Simulation summary

Formula & Method & Remark & E_th (thermochemical, 0 K) [eV] \\
\hline
gas-phase dissociative electron attachment e⁻ + Ta(NEt)Cl3 → TaCl3 + NEt⁻ & B2GP-PLYP-D3(BJ)//ωB97X-D3(BJ) & not checked against measurements; a ground state's spin is unsure & 6.29 \\